Calculated properties

Formula & Space group & Functional & Result \\
\hline
Cs4TlBr5 & I4 & r2SCAN shifted to the HSE06 gap+SOC & onset of direct absorption at 1 per μm 4.35 eV; theoretical onset above band gap 0.00 eV; onset of direct absorption at 10 per μm 4.35 eV; direct absorption at 589 nm 0.00 per μm; efficiency of an ideal solar cell 0.5 μm thick by direct absorption 0.0 % \\
InCr5Se8 & Cm & r²SCAN & magnetisation 0.57 T \\